Simulation summary

crystal & symmetry & functional & a [angstrom] & lattice constant c [angstrom] \\
\hline
Ga8PAs7 & R3 & r2SCAN meta-GGA & 9.792 & 12.01 \\